| Crystal | Space group | Theory | Volume [Å³/atom] |
|---|---|---|---|
| Cs2VF4 | I4/mmm | r²SCAN+U | 19.2 |